First-principles data

| Crystal | Symmetry | System | Theory | Remark | Result |
|---|---|---|---|---|---|
| Mo | #229 | substitutional-interstitial Ta-C pair (Ta on the Mo site), 108-site cell, d_pair = 1.99 Å, 4 host neighbors in common, CN(C–Mo) = 5 | PBEsol on rescaled r2SCAN geometries | not checked against measurements | E_bind (> 0 attractive, < 0 repulsive) -0.289 eV |
| one S atom on free-standing monolayer h-BN with a single B vacancy whose 3 rim atoms are replaced by O | - | - | rev-vdW-DF2 on r2SCAN+rVV10 geometries | barely checked against measurements | binding energy Eb at the lowest-energy site (with respect to the isolated atom, positive for binding) 1.01 eV; lowest-energy-site energy relative to adsorption on the pristine layer -0.04 eV |
| NiSi | #62 | Pt-O complex (substitutional Pt and off-center substitutional O on two Ni sites), MnP-type, 96-site supercell, r = 3.42 Å (lattice-site spacing 3.34 Å), sharing 1 host neighbour(s), O beside 3 Si atoms | DFT (r2SCAN) | not checked against measurements; may include binding to the vacancy beside O; the interaction reaches far, so further shells and periodic images may matter | E_bind (> 0 attractive, < 0 repulsive) 0.152 eV |
| Ru | #194 | interstitial-substitutional C-P pair (P on the Ru site), separated by 4.55 Å, 1 host atom adjacent to both, 6 Ru around C, 96-site supercell | RPBE on rescaled r2SCAN geometries | not checked against measurements; the interaction reaches far, so further shells and periodic images may matter | E_bind (> 0 attractive, < 0 repulsive) 0.152 eV |